First-principles data

Calculations on the L12 Pt$_3$Sn(311) surface (7.2 Å slab) with DFT (r2SCAN) yield a DOS within ~0.2 eV of E$_F$ of 0.657 states/eV per atom.
With AM05, we obtain for Mn$_{12}$Co$_{12}$WGe$_{11}$ (P$\bar{6}$2m) a DOS within ~0.4 eV of E$_F$ of 0.856 states/eV per atom, an electron spin polarization in an energy window around E$_F$ of -14.42 % and a largest local magnetic moment (spin contribution) of 2.531 μB.
Calculations on selenium replacing tellurium ($\mathrm{Se_{Te}}$) (4-fold site) in Ti$_4$SnTe$_8$ (R$\bar{3}$m) (substituted fraction x = 1/16) with rVV10 (remark: doubtful: it includes the strain energy of another functional's geometry) yield a ΔE$_{sub}$ of -0.74 eV.
Calculations on the BiF$_2$Cl(001) surface (Cmcm) (10.8 Å slab) with DFT-PBEsol yield a conduction band minimum below the vacuum level of 4.52 eV.
Calculations on HgGa$_2$Po$_4$ (I$\bar{4}$2m) with PET-MAD-S 1.6 (machine-learned potential) yield a cell volume per atom of 34.3 Å^3/atom.
With mBEEF, we obtain for a neutral bismuth-site vacancy ($\mathrm{V_{Bi}}$) in a sheet of BiSeBr (36-atom supercell, referenced to the pure elements) (remark: doubtful: it includes the strain energy of another functional's geometry) a defect formation enthalpy ΔH$_f$ of 3.99 eV.
Calculations on Y4InSe3 (I4/mmm) with BEEF-vdW yield a DOS within ~0.4 eV of E$_F$ of 0.315 states/eV per atom.
Calculations on Ni$_6$AuAg$_3$InSn (P3m1) with rev-vdW-DF2 (remark: doubtful: it includes the strain energy of another functional's geometry) yield a formation energy per atom of 0.06 eV/atom.
Calculations on Ta$_2$Mo$_4$RuIr (Pmmm) with optB88-vdW yield a DOS within ~0.4 eV of E$_F$ of 1.043 states/eV per atom.
With DFT-PBEsol, we obtain for Sc$_2$SnN (R$\bar{3}$m) a formation energy per atom of -1.41 eV/atom.
Calculations on Cr$_2$Si$_2$O$_7$ (C2/m) with DFT-PBEsol (remark: not the ground state) yield a largest local magnetic moment (spin contribution) of 2.551 μB.
Calculations on arsenic replacing copper ($\mathrm{As_{Cu}}$) in chalcopyrite CuBS$_2$ (25% As doping) with DFT-PBEsol yield a lattice constant c of 8.675 Å, an average distance from the impurity site to the 4 nearest atoms of 2.435 Å and a ΔV$_{atom}$/V$_{atom}$ of 4.761 %.